Simulation summary

formula & space group & functional & result \\
\hline
TaRuB & Pbam & DFT-r2SCAN & NN B–B separation 1.86 Å; closest Ru–B contact distance 2.21 Å; closest Ta–B contact distance 2.32 Å \\
strontium protactinium uranium sulfide SrPaUS6 & P-31c, No. 163 & r²SCAN+rVV10 & closest U–S contact distance 2.61 Å; closest Pa–S contact distance 2.64 Å; closest Sr–S contact distance 3.02 Å \\
BeSb2O6 & P42/mnm & DFT-r2SCAN & closest Be–O contact distance 1.88 Å; closest Sb–O contact distance 1.96 Å \\
Hf5ZrN3 & C2/m & DFT-r2SCAN & closest Hf–N contact distance 2.22 Å; closest Zr–N contact distance 2.24 Å \\
barium neptunium titanium oxide BaNpTiO6 & P-31c, No. 163 & DFT-r2SCAN & closest Ti–O contact distance 1.97 Å; closest Np–O contact distance 2.06 Å; closest Ba–O contact distance 2.71 Å \\
V4OF11 & P-1, No. 2 & r²SCAN+U & closest V–O contact distance 1.63 Å; closest V–F contact distance 1.90 Å \\
CoNi2Pt3 & Cmmm & DFT-r2SCAN & closest Co–Pt contact distance 2.61 Å; closest Ni–Pt contact distance 2.62 Å \\
zirconium gallium carbide Zr2GaC & R3m, No. 160 & DFT-r2SCAN & closest Zr–C contact distance 2.28 Å; closest Zr–Ga contact distance 3.00 Å \\
CsH2 & C2/m & DFT-r2SCAN & NN H–H separation 0.75 Å; closest Cs–H contact distance 3.09 Å \\
Rb2ZnO2 & P21/c & DFT-r2SCAN & closest Zn–O contact distance 1.83 Å; closest Rb–O contact distance 2.73 Å \\
SbAs2P & R3m & r²SCAN+rVV10 & NN As–As separation 2.55 Å; closest Sb–P contact distance 2.60 Å \\
thorium sesquiselenide & Pnma, No. 62 & r²SCAN+rVV10 & closest Th–Se contact distance 2.95 Å \\
lanthanum yttrium selenide La3YSe6 & P21/c, No. 14 & r²SCAN+rVV10 & closest Y–Se contact distance 2.79 Å; closest La–Se contact distance 2.92 Å \\
BaSr2ZnO4 & Cmcm & DFT-r2SCAN & closest Zn–O contact distance 1.94 Å; closest Sr–O contact distance 2.46 Å; closest Ba–O contact distance 2.82 Å \\
strontium cadmium palladium oxide Sr3CdPdO6 & R-3c, No. 167 & DFT-r2SCAN & closest Pd–O contact distance 2.03 Å; closest Cd–O contact distance 2.34 Å; closest Sr–O contact distance 2.54 Å \\
La2MgZn3Ga4 & P-4m2 & DFT-r2SCAN & closest Zn–Ga contact distance 2.47 Å; closest Mg–Ga contact distance 2.66 Å; closest La–Zn contact distance 3.28 Å \\
rubidium bismuth neptunium telluride Rb4BiNp3Te8 & R-3m, No. 166 & r²SCAN+rVV10 & closest Bi–Te contact distance 3.18 Å; closest Np–Te contact distance 3.18 Å; closest Rb–Te contact distance 3.63 Å \\
K3Ba2F8 & Cmmm & DFT-r2SCAN & closest Ba–F contact distance 2.57 Å; closest K–F contact distance 2.57 Å \\
lithium thallium lead iodide LiTlPbI4 & P21/m, No. 11 & r²SCAN+rVV10 & closest Li–I contact distance 2.68 Å; closest Pb–I contact distance 3.19 Å; closest Tl–I contact distance 3.36 Å \\
intermetallic Zn4GaSn & F-43m, No. 216 & DFT-r2SCAN & NN Zn–Zn separation 2.63 Å; closest Zn–Ga contact distance 3.10 Å; closest Zn–Sn contact distance 3.10 Å \\
Hf3In4 & P4/mbm & DFT-r2SCAN & closest Hf–In contact distance 3.04 Å \\
Am2OCl8 & Immm, No. 71 & r²SCAN+rVV10 & closest Am–O contact distance 2.02 Å; closest Am–Cl contact distance 2.49 Å \\
Sc4AsS3 & Cmmm, No. 65 & DFT-r2SCAN & closest Sc–S contact distance 2.62 Å; closest Sc–As contact distance 2.66 Å \\
intermetallic YMgInGa & Pmmm, No. 47 & DFT-r2SCAN & closest Mg–In contact distance 3.11 Å; closest Y–Ga contact distance 3.11 Å \\
Y2CuAg & Fm-3m & DFT-r2SCAN & closest Y–Ag contact distance 3.07 Å; closest Y–Cu contact distance 3.07 Å \\
Sc3RhO & I4/mcm & DFT-r2SCAN & closest Sc–O contact distance 2.18 Å; closest Sc–Rh contact distance 2.72 Å \\
NpO2(SO4) & P21/c, No. 14 & DFT-r2SCAN & closest S–O contact distance 1.47 Å; closest Np–O contact distance 1.73 Å \\
potassium scandium chloride K2ScCl5 & Pnma, No. 62 & r²SCAN+rVV10 & closest Sc–Cl contact distance 2.39 Å; closest K–Cl contact distance 3.05 Å \\
Fe2O(CO3)2 & C2/c, No. 15 & r²SCAN+U+rVV10 & closest C–O contact distance 1.27 Å; closest Fe–O contact distance 1.78 Å \\
thallium indium vanadium fluoride Tl2InVF6 & P-1, No. 2 & r²SCAN+U & closest V–F contact distance 1.92 Å; closest In–F contact distance 2.66 Å; closest Tl–F contact distance 2.68 Å \\
BaHfSeS2 & P4/mmm, No. 123 & r²SCAN+rVV10 & closest Hf–S contact distance 2.48 Å; closest Hf–Se contact distance 2.62 Å; closest Ba–Se contact distance 3.51 Å \\
CuAgAu & C2/m & DFT-r2SCAN & NN Cu–Cu separation 2.55 Å; closest Cu–Au contact distance 2.66 Å; closest Cu–Ag contact distance 2.73 Å \\